Simulation summary

compound & space group & case & functional & result \\
\hline
Ba3SrMn2O6 & C2 & - & DFT (PBEsol) & D(E) averaged from about 0.4 eV below to about 0.4 eV above EF 0.172 states/eV per atom; spin polarisation near the Fermi level -21.27 %; highest spin moment of any atom 3.141 Bohr magnetons \\
SrMoFeP2 & I-4m2 & - & TPSS & formation energy per atom -0.7 eV atom⁻¹ \\
Ba3ZnP2O & P4/mmm & at 3 GPa & HSE06 hybrid DFT & computed E_gap 1.1 eV \\
ordered Ga₀.₂In₀.₆Al₀.₂N & Imm2, #44 & - & HSE06 hybrid DFT & bulk modulus B0 165 GPa \\
Ag₃Cu₅ & Cm, #8 & - & r2SCAN meta-GGA & D(E) averaged from about 0.2 eV below to about 0.2 eV above EF 0.265 states/eV per atom \\
La2Ni2SnSiAs2 & P4mm & +1% biaxial strain in the (001) plane, other dimensions held & PBEsol+DMFT & max. long-lived d moment (PM state) 0.076 Bohr magnetons; largest instantaneous d-shell moment m_inst 0.978 Bohr magnetons; m*/m_band 1.153 \\
KLuO₂ & P6₃/mmc, #194 & P = 5 GPa & OFR2 & mean atomic volume 14 Å³ per atom \\
ordered Sr₀.₅Ca₀.₅Ni₄Sn₂ & I422, #97 & +0.8% biaxial strain parallel to (110) & DFT (PBEsol) & mean atomic volume 16 Å³ per atom \\
RhCo₂ & Fd3̄m, #227 & - & DFT-LDA & D(E) averaged from about 0.2 eV below to about 0.2 eV above EF 1.298 states/eV per atom; spin polarisation near the Fermi level -74.13 %; highest spin moment of any atom 1.802 Bohr magnetons \\
ordered Ta₀.₅Nb₀.₅MnNi₂ & P4/mmm, #123 & - & DFT (PBEsol) & D(E) averaged from about 0.2 eV below to about 0.2 eV above EF 0.701 states/eV per atom; spin polarisation near the Fermi level -30.21 %; highest spin moment of any atom 2.096 Bohr magnetons \\
Ag₂PuCl₆ & C2/m, #12 & - & DFT (PBEsol) & formation energy per atom -1.2 eV atom⁻¹ \\
TiNb₅Ir₂ & P4̄m2, #115 & - & r2SCAN meta-GGA & unit-cell edge length a 5.127 Å; length of lattice vector c 5.111 Å; calculated density 11.08 g/cc; mean distance to the closest neighbouring atom 2.630 Å \\